formula	system	method	remark	result
Si(100)-(2×1), with one NH2 and one H on each dimer, and every NH2 on the same side of the row	reaction N-H* + InMe3 → N-InMe2* + CH4 (first ligand exchange), 1.18 nm² cell	HSE06-D3(BJ)//r2SCAN+rVV10	r2SCAN+rVV10 missed its lab check on barriers	activation barrier (from the adsorbed state) 1.09 eV; transition-state energy (relative to the separated reactants) 0.07 eV; reverse barrier (from the adsorbed products) 1.73 eV
α-cristobalite SiO2(101) surface with a single-silanol density of 4.9 nm⁻²	reaction O-Zr(C5H5)(NMe2)2* + H2O + H2O → O-Zr(C5H5)(NMe2)(OH)* + HNMe2 + H2O (co-reactant's ligand exchange; following O-H* + ZrCp(NMe2)3 → O-Zr(C5H5)(NMe2)2* + HNMe2; the grafted Zr is bonded to one O of the surface), 1.63 nm² cell	r2SCAN+rVV10	this method missed its lab check on barriers; a higher saddle may lie on the way	activation barrier (from the adsorbed state) 0.70 eV; transition-state energy (relative to the separated reactants) -0.73 eV; reverse barrier (from the adsorbed products) 0.82 eV; overall barrier (largest rise from any state to a later one, desorption included) 1.08 eV
a-Al2O3 with 7.2 F/nm²	ligand transfer F* + SiCl2(CH3)2 → Cl* + SiFCl(CH3)2, which hands Cl to a top Al atom (originally bonded to 2 O and 2 F), 1.11 nm² cell	r2SCAN+rVV10	this method missed its lab check on barriers; one patch of a glass that a learned potential made; the barrier may be largely the molecule's release from another site; the surface is metastable, as it has a lower form	activation barrier (from the adsorbed state) 0.77 eV; transition-state energy (relative to the separated reactants) 0.01 eV; reverse barrier (from the adsorbed products) 0.92 eV
Ge(001)-(2×1):H surface, apart from the reacting sites	reaction H2O(g) → OH* + H* (dissociative adsorption) at the two atoms of one dimer (bare Ge and bare Ge), 2.56 nm² cell	rev-vdW-DF2//r2SCAN+rVV10	r2SCAN+rVV10 missed its lab check on barriers	activation barrier (from the adsorbed state) 0.75 eV; transition-state energy (relative to the separated reactants) 0.28 eV; reverse barrier 1.29 eV
2×1-reconstructed Si0.5Ge0.5(100) surface, one F per dimer atom	etch step F2(g) → F (on a further Ge) + F (on a further Si), with the surface's Ge-Si parted (the first reaction of F2 near the Si-Ge back bond of (*Ge)SiF3; once the site has reacted with 2 F2), at a site where one Ge atom starts bonded to Si at 2.36, Ge at 2.43, Ge at 2.44, Ge at 2.45 Å, 1.22 nm² cell	HSE06-D3(BJ)//r2SCAN+rVV10	r2SCAN+rVV10 missed its lab check on barriers; another bond may react more easily; one random arrangement of the alloy; the saddle may be that of another motion	activation barrier (from the adsorbed state) 0.11 eV; transition-state energy (relative to the separated reactants) 0.06 eV; reverse barrier 7.42 eV; overall barrier (largest rise from any state to a later one) 0.11 eV
AlN(0001) surface terminated by NH2 on three quarters of the top Al and by NH3 on the remaining quarter	reaction N-H* + MoO2Br2 → N-MoO2Br* + HBr, 1.00 nm² cell	rev-vdW-DF2//r2SCAN+rVV10	r2SCAN+rVV10 missed its lab check on barriers; includes a surface proton's move; the polar slab has an unscreened field	activation barrier (from the adsorbed state) 0.53 eV
amorphous TiO2 film surface with an areal OH density of 4.1/nm²	reaction HfCp2Cl2 → Hf(C5H5)2Cl* + Cl* (HfCp2Cl2 = dichlorobis(cyclopentadienyl)hafnium), 1.46 nm² cell	r2SCAN+rVV10	this method missed its lab check on barriers; one patch of a glass that a learned potential made	activation barrier (from the adsorbed state) 0.11 eV; transition-state energy (relative to the separated reactants) -1.31 eV
bare Ru(0001) surface	reaction TaCl5 → TaCl4* + Cl* (dissociative adsorption), 1.01 nm² cell	r2SCAN+rVV10	this method missed its lab check on barriers	activation barrier (from the adsorbed state) 0.09 eV; transition-state energy (relative to the separated reactants) -4.00 eV; reverse barrier 0.01 eV; overall barrier (largest rise from any state to a later one) 0.09 eV
H-terminated 4H-SiC(0001) (one H per surface Si atom)	reaction Si-H* + HfCl4 → Si-HfCl3* + HCl, 0.98 nm² cell	rev-vdW-DF2//r2SCAN+rVV10	r2SCAN+rVV10 missed its lab check on barriers; on the hexagonally stacked one of this polytype's two terraces	activation barrier (from the adsorbed state) 2.72 eV; transition-state energy (relative to the separated reactants) 2.42 eV
clean TiN (100) facet	reaction [C2H3O2]* + Zr(NMe2)4 → NMe2* + [C2H3O2]Zr(NMe2)3* (Zr(NMe2)4 = tetrakis(dimethylamido)zirconium) at a full inhibitor layer of acetic acid (bound by AcOH → C2H3O2* + ½ H2; 5.6 per nm²), 1.78 nm² cell	r2SCAN+rVV10	not checked against measurements; a higher saddle may lie on the way; an unconfirmed saddle; its electronic state is in doubt	activation barrier (from the adsorbed state) 1.96 eV
amorphous Si3N4	reaction Si-N + H2S → Si-SH + H-N of one molecule with one Si-N bond, at one 1.82 Å bond picked for a low transition state, with the attacked Si bonded to 4 N, and the leaving N to 3 Si at angles of 90° and 134° to the bond	PBE0-D3(BJ) on r2SCAN+rVV10 geometries	barely checked against measurements; a learned potential made the glass; other bonds change too; probably about 0.2 eV too low, to judge by coupled cluster on molecules; the highest of 2 saddles; the molecule is no longer intact at the start	activation barrier (from the molecule's lowest state beside the bond) 0.44 eV
pristine W(110)	reaction C7H5O* + H2O → benzaldehyde + OH* at a full inhibitor layer of benzaldehyde (bound by benzaldehyde → C7H5O* + ½ H2; 2.0 per nm²), 1.48 nm² cell	optB88-vdW//r2SCAN+rVV10	r2SCAN+rVV10 missed its lab check on layers' densities and losses; includes a rearrangement of the surface	activation barrier (from the adsorbed state) 0.39 eV